DFT results

r2SCAN meta-GGA run on V2MoFe (P4/mmm), neutral V-on-Fe antisite, 32-atom cell finished: mean radial shift ⟨Δr⟩ of the defect's first neighbours (negative if inward) = 0.016 angstrom, max. displacement of host atoms = 0.036 angstrom
r2SCAN+D3(BJ) run on VS2N3Br2 (#2), neutral S_N (site 2 of 3), calculated in a cell of 32 atoms finished: mean radial shift ⟨Δr⟩ of the defect's first neighbours (negative if inward) = 0.313 angstrom, max. displacement of host atoms = 0.562 angstrom
r2SCAN meta-GGA run on Ru3Ge7 (#229), neutral V_Ru, calculated in a cell of 40 atoms finished: mean radial shift ⟨Δr⟩ of the defect's first neighbours (negative if inward) = 0.049 angstrom, max. displacement of host atoms = 0.246 angstrom
r2SCAN meta-GGA run on SrPd2Au4 (#139), neutral V_Sr, calculated in a cell of 28 atoms finished: mean radial shift ⟨Δr⟩ of the defect's first neighbours (negative if inward) = -0.044 angstrom, max. displacement of host atoms = 0.255 angstrom